Simulation summary

crystal	symmetry	functional	result
Hf6N	P-31c	r²SCAN	interband ε2 at 0.5 eV 40; interband ε2 at 0.75 eV 42; interband ε2 at 1 eV 36; interband ε2 at 1.25 eV 28; interband ε2 at 1.5 eV 27; interband ε2 at 2 eV 19
Ag2Au2Sn	P4/mbm	r²SCAN	interband ε2 at 3 eV 6.0; interband ε2 at 5 eV 4.3
Ba2RhIr3Sn4	P-4m2	r²SCAN	interband ε2 at 0.5 eV 61; interband ε2 at 0.75 eV 49; interband ε2 at 1 eV 43; interband ε2 at 1.25 eV 31; interband ε2 at 1.5 eV 19; interband ε2 at 2 eV 16
Ca2YAgAu2In3	Amm2	r²SCAN	interband ε2 at 0.5 eV 28; interband ε2 at 0.75 eV 24; interband ε2 at 1 eV 51; interband ε2 at 1.25 eV 35; interband ε2 at 1.5 eV 26; interband ε2 at 2 eV 17
Ir2Cu3Zn4	C2/m	r²SCAN	interband ε2 at 3 eV 9.8; interband ε2 at 5 eV 7.9
La8As4PSe3	R-3m	r2SCAN+rVV10	interband ε2 at 0.5 eV 1.4; interband ε2 at 0.75 eV 0.53; interband ε2 at 1 eV 0.29; interband ε2 at 1.25 eV 0.18; interband ε2 at 1.5 eV 0.18; interband ε2 at 2 eV 3.2
Sr2NiIrZn6	R-3m	r²SCAN	interband ε2 at 3 eV 12; interband ε2 at 5 eV 5.9
TaVMo6	P4/mmm	r²SCAN	interband ε2 at 0.5 eV 51; interband ε2 at 0.75 eV 30; interband ε2 at 1 eV 38; interband ε2 at 1.25 eV 37; interband ε2 at 1.5 eV 34; interband ε2 at 2 eV 28
Pd7Zn	I4/mmm	r²SCAN	interband ε2 at 0.5 eV 113; interband ε2 at 0.75 eV 63; interband ε2 at 1 eV 41; interband ε2 at 1.25 eV 31; interband ε2 at 1.5 eV 26; interband ε2 at 2 eV 18
La3Ag3In8	Immm	r²SCAN	interband ε2 at 3 eV 16; interband ε2 at 5 eV 5.7
Y2Ir5B2	R-3m	r²SCAN	interband ε2 at 3 eV 17; interband ε2 at 5 eV 7.5
SrNiSb	C2/m	r2SCAN+rVV10	interband ε2 at 3 eV 6.2; interband ε2 at 5 eV 5.3
Zr4RhZn	I422	r²SCAN	interband ε2 at 3 eV 15; interband ε2 at 5 eV 8.6
Ti6RuRh5	Immm	r²SCAN	interband ε2 at 0.5 eV 126; interband ε2 at 0.75 eV 49; interband ε2 at 1 eV 26; interband ε2 at 1.25 eV 21; interband ε2 at 1.5 eV 19; interband ε2 at 2 eV 15
Ca2IrB10	Pbam	r²SCAN	interband ε2 at 0.5 eV 19; interband ε2 at 0.75 eV 9.7; interband ε2 at 1 eV 7.5; interband ε2 at 1.25 eV 6.4; interband ε2 at 1.5 eV 4.8; interband ε2 at 2 eV 8.7
Sc2Pd4In3	P-3m1	r²SCAN	interband ε2 at 3 eV 15; interband ε2 at 5 eV 8.8
Ca3Au4Sn2	C2/m	r²SCAN	interband ε2 at 0.5 eV 52; interband ε2 at 0.75 eV 31; interband ε2 at 1 eV 26; interband ε2 at 1.25 eV 25; interband ε2 at 1.5 eV 19; interband ε2 at 2 eV 15
YPd4Zn3	R-3m	r²SCAN	interband ε2 at 3 eV 8.8; interband ε2 at 5 eV 5.5
Sc4NiIn12	Im-3m	r²SCAN	interband ε2 at 0.5 eV 115; interband ε2 at 0.75 eV 75; interband ε2 at 1 eV 52; interband ε2 at 1.25 eV 37; interband ε2 at 1.5 eV 33; interband ε2 at 2 eV 27
GaSb2O6	P42/mnm	r²SCAN	interband ε2 at 3 eV 0.77; interband ε2 at 5 eV 2.0
La3IrAu	Cmcm	r²SCAN	interband ε2 at 3 eV 7.7; interband ε2 at 5 eV 8.3
Sc6P5Cl	C2/m	r²SCAN	interband ε2 at 0.5 eV 8.1; interband ε2 at 0.75 eV 4.5; interband ε2 at 1 eV 3.0; interband ε2 at 1.25 eV 2.1; interband ε2 at 1.5 eV 2.4; interband ε2 at 2 eV 7.6
Ca3Pd4In7	C2/m	r²SCAN	interband ε2 at 0.5 eV 86; interband ε2 at 0.75 eV 72; interband ε2 at 1 eV 47; interband ε2 at 1.25 eV 34; interband ε2 at 1.5 eV 28; interband ε2 at 2 eV 16
HfPt5As	P4/mmm	r²SCAN	interband ε2 at 3 eV 20; interband ε2 at 5 eV 11